{"compound": "[AsO3(OH)]2- in aqueous media", "system": "tetrahedral, singlet", "method": "ωB97M-V/SMD//B3LYP-D4 with no outer waters", "Wiberg index of the arsenic–oxo bond": 1.01, "Wiberg index for the arsenic–hydroxide bond": 0.61}
{"compound": "aqueous [AsO(OH)3]", "system": "tetrahedral, singlet", "method": "ωB97M-V/SMD//B3LYP-D4 with no outer waters", "Wiberg index of the arsenic–oxo bond": 1.24, "Wiberg index for the arsenic–hydroxide bond": 0.77}